Computed values

Formula	Case	Method	Remark	Gibbs free energy of the fifth transition state (Ge–O bond cleavage) relative to the separated reactants at 25 °C [kJ mol⁻¹]	Free energy of the product complex with respect to the isolated reactants at 25 °C [kJ mol⁻¹]
hydrolytic Ge–O scission in aqueous acid (H3O⁺) of the GeF3-OSiH3 cluster representing the oxide of SiGe	plus 3 explicit H2O, etchant conc. 1 M, proceeding associatively	LC-ωPBE-D3(BJ)/SMD//B3LYP-D4	this method missed its lab check	48.9	2.6